Computed values

- gas-phase reaction GeMe3(NiPr2) → GeMe3(NHiPr) + propene: PBE0-D3(BJ) (remark: not checked against measurements) enthalpy change of the reaction at 298 K 66.0 kJ mol⁻¹, reaction entropy change at 298 K, 1 bar 199 J/(mol K)
- clean molybdenum (110) surface, Mo(CO)6 adsorbed on a full inhibitor layer of ethanol (bound by EtOH → C2H5O* + ½ H2; 5.9 per nm²), less one molecule per cell,, 1.54 nm² cell: rev-vdW-DF2//r2SCAN+rVV10 (remark: not checked against measurements; the adsorbed molecule has taken so much charge that it has all but reacted; the inhibitors move aside, over an unknown barrier; the reference layer relaxed to a lower form) adsorption energy of the intact molecule, negative when bound -2.96 eV
- amorphous multicomponent oxide with In, Ga and Zn cations in a mole ratio of 1:1:4, Zn atom (bonded to 5 O; 3.07 Å from the defect) at an O vacancy (charge +2; the missing O was bonded to 1 In and 3 Zn; nearest metals Zn at 2.4 Å, Zn at 2.4 Å, Zn at 2.4 Å, In at 2.6 Å and Zn at 3.1 Å): r²SCAN (remark: not checked against measurements; a learned potential made the glass; includes a lasting rearrangement of the glass; without the cell's charged background, about 0.2 eV higher per unit of positive charge; with the core hole its sign may differ) Zn 1s XPS binding energy shift (initial-state approximation) referenced to the mean of all Zn sites in the defect-free film 0.31 eV, Zn 1s binding energy shift in the initial-state approximation, relative to the same atom without the defect 0.01 eV
- isolated slab with 4 metal-atom layers built from bulk P21/c HfO2 in the (001) orientation, with 2 × (O replaced by 2 F) on each face per 26 Å² cell: HSE06 on r2SCAN+rVV10 geometries (remark: this method missed its lab check; the k-mesh can miss a band edge) IP (bulk VBM, average of both sides) 10.36 eV
- cubic boron nitride, V_B center, charge -2, spin 1/2, about C3v symmetry: PBEsol on HSE06 geometries (remark: not a gapped ground state in this method) combined contribution of all boron atoms to the net spin magnetisation 0.02 electrons, combined contribution of all nitrogen atoms to the net spin magnetisation 0.98 electrons
- gaseous AsH2(OiPr)⁻, doublet, anion of: isopropoxyarsine: ωB97X-D3(BJ) (remark: the ion is at best metastable) q_Hirshfeld(As) -0.25 e, Hirshfeld charge per terminal H on the central As atom -0.07 e, isopropoxide ligand charge (Hirshfeld) -0.62 e, Hirshfeld atomic spin population of arsenic 0.72, integrated spin density per monoatomic H ligand of the central As (Hirshfeld partitioning) 0.02, Hirshfeld spin population on the isopropoxide ligand 0.23
- S substituting for Al at the Al3Sc(111)/Ti-terminated TiN(111) coincidence interface, one solute atom per 0.87 nm², matched at 1:4 surface cells, rotated by 0°, TiN strained by -3.4% and -3.4%: GGA-PBEsol (remark: not checked against measurements; an idealized interface, with no sites tried inside the TiN) solute binding energy at the most stable site relative to a substitutional site in bulk Al3Sc, negative if bound -0.80 eV
- β-Si3N4(0001) with 6.0 NH2 and 6.0 NH per nm², etch step (*N)2SiF2 + H2S(g) → (*N)SiF2(SH) + *NH (H2S breaking the Si-N back bond; once the site has reacted with 1 HF; the site also has a dative bond to *NH2), 1.50 nm² cell: HSE06-D3(BJ)//r2SCAN+rVV10 (remark: r2SCAN+rVV10 missed its lab check on barriers) activation energy from the adsorbed state 2.97 eV, E(TS) − E(separated reactants) 2.54 eV, reverse activation barrier 2.46 eV
- low-density non-crystalline InGaZnO4 (mass density 4.75 g/cm³), Ga atom (neighbours O at 1.82, 1.83 and 1.85 Å; H at 1.62 Å; nearest metal Zn at 3.16 Å; 1.62 Å from the defect) at an O vacancy holding one H (charge -1; as H on metal; the missing O was bonded to 2 In and 1 Ga; nearest metals Ga at 1.7 Å, In at 1.9 Å, Ga at 3.3 Å, Zn at 3.6 Å and In at 3.7 Å): LAK on r2SCAN geometries (remark: such values missed their lab check; a learned potential made the glass; it may ionize in a larger cell; metals trap two of the electrons, and in HSE06 such forms are almost never as stable as charge +1) C_Q(⁷¹Ga) 7.8 MHz, electric field gradient asymmetry parameter 0.16
- the gas-phase reaction TeMe(OtBu) → TeMe + OtBu: r2SCAN-D4//PBE0-D3(BJ) (remark: not checked against measurements; spin-orbit coupling is treated only roughly) BDE_298 199.6 kJ mol⁻¹
- bond scission of adsorbed CH2NH2 that gives CHNH2* and H* on ruthenium (0001): harmonic transition-state theory on rev-vdW-DF2 (remark: this method missed its lab check on barriers) decadic logarithm of the forward rate coefficient in s⁻¹ at 200 °C 10.7, decadic logarithm of the forward rate coefficient in s⁻¹ at 300 °C 11.1, decadic logarithm of the forward rate coefficient in s⁻¹ at 400 °C 11.4, log10 of the reverse rate coefficient in s⁻¹ per surface site at 300 °C, for unit coverages of the reacting species 8.1
- amorphous SiO2 surface at a coverage of 4.1 OH per nm², C atom (in C6H16NSi; bonded to 3 H and Si; one of 2 alike) of the adsorbed product of the step O-H* + SiMe3(NEt2) → O-SiMe2(NEt2)* + CH4, coverage 0.69 per nm²: HSE06 ΔSCF on r2SCAN+rVV10 geometries (remark: not checked against measurements; one small patch, and a learned potential made the glass; the surface is metastable, as it has a lower form; the product may have lower forms) core-level C 1s binding-energy shift (relative to C bonded to 3 H and Si in gaseous SiMe3(NEt2)) 0.26 eV